Simulation summary

At the G0W0@r2SCAN + r2SCAN relaxation energies level, an interstitial ruthenium atom (Ru_i) in zinc-blende AlP (remark: a lower state may be missing; less sure for a partly filled d or f shell; not converged with the cell's size; not checked against measurements) shows a transition level above valence band (+2/+1) of 1.07 eV. According to PBEsol, the 8-formula-unit anatase TiO2 supercell with 1 Si substituted for Ti (stress-free, space group P-42m, the ideal anatase cell's axes a ≤ b) (remark: not checked against measurements) has a lattice constant a of 3.728 Å, a lattice constant b of 3.728 Å, a lattice constant c of 9.486 Å and a volume per formula unit of 32.97 Å³. According to PBE0-D3(BJ)/SMD//B3LYP-D4, aqueous-phase acidic hydrolysis of the silicon–nitrogen bond by H3O⁺ in silicon nitride modeled as the Si(NH2)2F-NHSiH3 cluster (1 further explicit water, etchant at 1 mol/L, associative path) (remark: this method missed its lab check; the change with temperature is unreliable; probably overstates the barrier, as another protonated group would leave first; with so few waters the separated reactants lie too high, so the etchant seems too reactive; ωB97M-V's Si-N barriers are far below those from measured etch rates) has a log10 of the Eyring rate per bond in s⁻¹ (80 °C, 1 mol/L of etchant) of 2.0 and a log10 of the Eyring rate per bond in s⁻¹ (160 °C, 1 mol/L of etchant) of 3.8. According to HSE06 ΔSCF, a Hf atom (bonded to 1 H at 1.98 Å and 7 O at 2.06 to 2.26 Å; bonded to the added H; 4.0 Å into the orthorhombic Hf0.5Zr0.5O2 from the interface) at interstitial H (charge -1; 4.1 Å into the orthorhombic Hf0.5Zr0.5O2 from the interface) in a stack of amorphous SiO2 with an orthorhombic Hf0.5Zr0.5O2(100) overlayer (remark: atoms' shifts narrowly missed their lab check; one small model of the interface; the alloy is an ordered stand-in; the frozen core made Hf's shifts 21% too large in test molecules) has a core-level Hf 4f binding-energy shift (relative to the same atom without the defect) of -0.40 eV. According to HSE06 (relaxed in HSE06), low-density amorphous InGaZnO4 (5.24 g/cm³) with one O atom replaced by N (at an O site originally bonded to Zn at 2.00 Å, In at 2.04 Å, In at 2.05 Å) (remark: a learned potential made the glass; not checked against measurements, and a related check on crystals missed; one site in one model) has a reaction energy of filling the O vacancy (negative if favourable) (from ½N2, charge 0 when empty and -1 when filled, Fermi level at the conduction band minimum) of 0.88 eV and a reaction energy of filling the O vacancy (negative if favourable) (from ½N2, charge +2 when empty and -1 when filled, Fermi level at the conduction band minimum) of 0.55 eV. At the PBEsol on r2SCAN+rVV10 geometries level, the N_O point defect in Pca21-HfO2, located at the 90° domain wall (head-to-tail configuration, wall plane (011)) (a twin that exchanges b and c, by the operation (a,c,b), charge -1, defect at (0.25, 0.75, 0.75) of the non-polar parent's cell, 3-fold O site, one defect per 74 Å² of wall, wall moving with oxygen staying in its cation tetrahedron) (remark: not checked against measurements; the periodic cell distorts the wall's potential step; the wall slides freely from some places; uncorrected for its images' field, which can attract the wall) shows a highest overall climb for the wall to pass the defect (easier direction) of 0.205 eV and a highest overall climb for the wall to pass the defect (harder direction) of 0.245 eV. At the r2SCAN-D4//ωB97X-D3(BJ) level, ion-pair production in the gas phase (e + CBr2 → CBr⁺ + Br⁻ + e) (remark: not checked against measurements) shows a thermochemical threshold energy at 0 K of 8.38 eV. According to r²SCAN, P-4m2 Si3Ge with 7.5×10²⁰ Te atoms/cm³ occupying 2.08% of the Si positions (ordered alloy, periodic array of neutral dopants, site beside 2 Si and 2 Ge, at the undoped r2SCAN lattice, site symmetry mm2, no spin-orbit coupling) (remark: the same calculation in HSE06 missed its lab check; another form is close in energy, and other methods may prefer it) has a theoretical change in the band gap (undoped host with as many electrons in jellium) of -0.006 eV. At the one-shot HSE06 on r2SCAN+rVV10 orbitals and geometries level, an unsupported 4-cation-layer (001) slab cleaved from ferroelectric o-HfO2 (Pca21) (polar axis c, with 2 × (O replaced by 2 F) on each face per 26 Å² cell, faces named by its polarization as cut) (remark: not checked against measurements; the film left that phase as it relaxed, and what it became depends on the search; the k-mesh can miss a band edge) shows an ionisation energy (polarization's positive face) of 8.52 eV, an ionisation energy (polarization's negative face) of 8.52 eV, an electron affinity (polarization's positive face) of 2.35 eV, an electron affinity (polarization's negative face) of 2.35 eV and a theoretical band gap (counting any surface states) of 6.17 eV. At the ωB97M-V/SMD//B3LYP-D4 level, the reaction in which peracetic acid oxidizes the Ge–Sn bond of the GeSn model cluster Ge(OH)3–SnH3 in water (3 further explicit waters, etchant at 1 mol/L, multistep oxidation) (remark: this method missed its lab check) shows an electronic energy of the reactant complex relative to the separated reactants of -43.4 kJ/mol, an electronic energy of the first transition state relative to the separated reactants (Sn-O forms and Ge-Sn breaks) of 28.2 kJ/mol, an electronic energy of the intermediate relative to the separated reactants (with the bond broken and nothing in its place) of 2.9 kJ/mol, an electronic energy of the second transition state relative to the separated reactants (Ge-O forms, O-O breaks and H transfer) of 41.8 kJ/mol and an electronic energy of the product complex relative to the separated reactants of -417.5 kJ/mol. According to ωB97X-D3(BJ), the reactant complex (RC) of the protolysis WOCl4(g) + N2H4(g) → WO(NH2NH)Cl3(g) + HCl(g) (singlet) has an entropy at 298 K and 1 bar relative to the separated reactants of -154.3 J/(mol K) and a total Hirshfeld charge on the first reactant's atoms of -0.18 e. At the r2SCAN+rVV10 level, Fe_W–H_ad complex in free-standing monolayer 2H-WS2 (remark: not checked against measurements) shows a binding energy (positive if they attract) (between neutral defects) of 1.78 eV.